{"formula": "TaSeS", "sg": "P63mc", "xc": "r2SCAN, from the optical spectrum", "Drude plasma energy ħω_p [eV]": 2.97}
{"formula": "rhombohedral Li5Sn2", "sg": "R-3m, no. 166", "xc": "DFT (r2SCAN)", "solar absorption efficiency of a flat surface [%]": 54, "plasmonic figure of merit −ε′/ε″ at 555 nm": 0.00, "optical reflectivity at a wavelength of 555 nm [%]": 37, "visible light transmittance of a film 10 nm thick [%]": 34, "polarization contrast in reflectance at 555 nm [points]": 30, "middle principal plasma frequency normalised by the highest": 1}
{"formula": "tetragonal LuHf2Nb3In2", "sg": "P4/mmm, no. 123", "xc": "DFT (LDA)", "ΔHf [eV atom⁻¹]": -0.2}
{"formula": "CeThO4", "sg": "I41/amd", "case": "temperature: 300", "xc": "DFT (PBEsol)", "4ph share of the total scattering rate of heat-carrying phonons in a PBEsol phonon BTE calculation at 300 K [%]": 4, "thermal-conductivity-weighted median phonon mean free path Λ50 at 300 K (Boltzmann transport, PBEsol) [nm]": 28.4}
{"formula": "ScGeH", "sg": "Cmcm", "xc": "anisotropic Eliashberg theory in r2SCAN", "anisotropic Eliashberg Tc (r2SCAN) [K]": 0.6}
{"formula": "tetragonal NaAlSi3", "sg": "I4mm, no. 107", "xc": "DFT (PBEsol)", "theoretical density [g/cm³]": 2.34, "electronic density of states at the Fermi level N(EF) [per eV per atom]": 0.27}
{"formula": "tetragonal potassium tetraperoxovanadate", "sg": "I-42m, no. 121", "xc": "DFT (r2SCAN)", "high-frequency dielectric constant": 2.85}
{"formula": "NbVS4Br4", "sg": "C2", "xc": "r2SCAN+rVV10", "frequency of the lowest Γ-point optical mode [cm^-1]": 71, "highest Γ-point phonon frequency including LO–TO splitting [cm^-1]": 606}
{"formula": "cubic LiMgBe4", "sg": "F-43m, no. 216", "xc": "phonons alone in r2SCAN, at 300 K", "r2SCAN electron mean free path at 300 K [nm]": 18.7}
{"formula": "cubic Li2TlGe", "sg": "Fm-3m, no. 225", "xc": "DFT (r2SCAN)", "mean atomic volume [Å3/atom]": 18}
{"formula": "hexagonal Zr2MoTc3", "sg": "P6_3/mmc, no. 194", "xc": "DFT (r2SCAN)", "calculated Eg [eV]": 0.0}
{"formula": "orthorhombic Zn3F7", "sg": "Pmmm, no. 47", "xc": "DFT (PBEsol)", "ΔHf [eV atom⁻¹]": -2.0}